formula	symmetry	system	functional	result
TiWNiAl$_{5}$	P2	uniaxial ε_[010] = +3%, ε$_{⊥}$ = 0	r2SCAN	reflectance at 589 nm 47.74 %; refractive index at 589 nm 3.498; extinction coefficient at 589 nm 2.558; refractive index at 193 nm 1.674; extinction coefficient at 193 nm 2.849
Ta$_{3}$Ti$_{5}$	R32	lattice parameters set to Ta$_{3}$W$_{5}$ values	r2SCAN	reflectance at 589 nm 61.31 %; refractive index at 589 nm 2.926; extinction coefficient at 589 nm 3.852; refractive index at 193 nm 1.145; extinction coefficient at 193 nm 2.671
V$_{2}$ReAl	P4$_{2}$/mmc	-	r2SCAN	reflectance at 589 nm 57.64 %; refractive index at 193 nm 1.143
Fr$_{2}$KGaCl$_{6}$	Fm$\bar{3}$m	-	r2SCAN	reflectance at 589 nm 7.596 %; refractive index at 589 nm 1.761; extinction coefficient at 589 nm 0.000; refractive index at 193 nm 2.217; extinction coefficient at 193 nm 0.020
In5GaP3Sb3	Pmm2	-	PBEsol	reflectance at 589 nm 40.08 %; refractive index at 589 nm 4.025; refractive index at 193 nm 0.851; extinction coefficient at 193 nm 2.177
TiMn4Al	F-43m	-	SG4	reflectance at 589 nm 70.00 %; refractive index at 589 nm 3.301; extinction coefficient at 589 nm 5.051; refractive index at 193 nm 1.035; extinction coefficient at 193 nm 2.149
L10 NbIr	-	uniaxial ε_[001] = +2%, ε$_{⊥}$ = 0	r2SCAN	reflectance at 589 nm 56.32 %; extinction coefficient at 589 nm 3.286; refractive index at 193 nm 1.225; extinction coefficient at 193 nm 2.764
Sr$_{2}$LuInTe$_{4}$	P2/m	-	LDA	reflectance at 589 nm 36.40 %; refractive index at 589 nm 3.899; extinction coefficient at 589 nm 0.723; refractive index at 193 nm 0.970; extinction coefficient at 193 nm 1.839